{"formula": "amorphous In-Ga mixed oxide with a molar In-to-Ga ratio of 3:1", "case": "O atom (bonded to 2 In and 1 Ga; 2.85 Å from the defect) at an O vacancy (charge 0; the missing O was bonded to 2 In and 1 Ga; nearest metals In at 1.9 Å, In at 2.1 Å, Ga at 2.1 Å, In at 3.4 Å and In at 3.5 Å)", "xc": "LAK on r2SCAN geometries", "remark": "such values missed their lab check; a learned potential made the glass; it may ionize in a larger cell", "¹⁷O C_Q [MHz]": 5.46}